{"compound": "a free-standing (101) film of 4 cation layers cut from anatase (I41/amd) TiO2", "system": "2×1 cell, with 2 H2O taken up on each face per 39 Å² cell", "method": "one-shot HSE06 on r2SCAN+rVV10 orbitals and geometries", "remark": "not checked against measurements; these methods wrongly put other TiO2 phases below rutile", "formation energy from bulk rutile (P42/mnm) and free H2O molecules at 0 K [meV per cation]": -86.1, "bulk energy of the corresponding polymorph with respect to rutile (P42/mnm) [meV per cation]": -90.5}